Al2In2N3As (Pm, no. 6) by PET-MAD-S 1.6 (machine-learned potential) => highest Γ-point phonon frequency of the simulation cell 628.1 cm-1
GaCu2BTe3Se (P1, no. 1) by HSE06 => highest Γ-point phonon frequency of the simulation cell 533.8 cm-1, enthalpy of mixing ΔH_mix from the I-4 end members Cu2GaBSe4 and Cu2GaBTe4 13.49 meV/atom
WTa3 (Immm) by PET-OMAD-S (machine-learned potential) => highest Γ-point phonon frequency of the simulation cell 187.1 cm-1
zinc blende mercury sulfide by MACE-MPA-0 (machine-learned potential) => highest Γ-point phonon frequency of the simulation cell 245.4 cm-1
scandium(III) sulfide (P21/m, no. 11) by r2SCAN+D3(BJ)-ATM => highest Γ-point phonon frequency of the simulation cell 390.4 cm-1
YTeF (C2/m, no. 12) by r2SCAN => highest Γ-point phonon frequency of the simulation cell 413.5 cm-1
NaLi2Bi (Immm) by PBEsol (remark: doubtful: two programs disagree under PBEsol) => highest Γ-point phonon frequency of the simulation cell 361.1 cm-1
Ga2Rh3Fe (P4/mmm, no. 123) by PET-OMat-S (machine-learned potential) => highest Γ-point phonon frequency of the simulation cell 248.5 cm-1